First-principles data

H₃PO₄ attack on a Cd(OH)(H₂O)₂-TeH cluster representing CdTe with Cd–Te bond rupture in aqueous medium (pathway with the entering group first bound to the metal, at 1 M etchant with 3 more explicit waters) was studied in r2SCAN-D4/SMD//B3LYP-D4 (remark: this method missed its lab check; the metal has fewer neighbors than in many solids, so may react far more easily than its film; the metal may hold too few waters; ωB97M-V's barriers on metals are below measured ones), where its effective activation Gibbs energy at 25 °C (maximum rise above the lowest preceding minimum, reactants included) equals 59.3 kJ mol⁻¹ and its per-bond log10 TST rate (rate in s⁻¹) for 1 M etchant at T = 25 °C equals 2.4.
Within rev-vdW-DF2, the reaction Ni(CH2CHCH2)(Cp)* → Ni(CH2CHCH)(Cp)* + H* on Ni-terminated δ-Ni2Si(100) (axes b < a < c) precovered with 22.9 Ni per nm² (supercell area of 1.05 nm²) (remark: this method missed its lab check on clean surfaces' barriers; the barrier may be too high, as the path starts above the reactants' lowest state; the program warned about an electronic state; it binds differently on the clean surface) is found to have a TS energy shift, covered minus clean surface, gas-referenced of -0.76 eV.